SnGe2SiSe8 [P-4] by PBE0-1/3 => onset of strong absorption (10 per μm) 4.017 eV, reflectance at 589 nm 20.46 %, refractive index at 589 nm 2.652, extinction coefficient at 589 nm 0.000, refractive index at 193 nm 3.269, extinction coefficient at 193 nm 1.938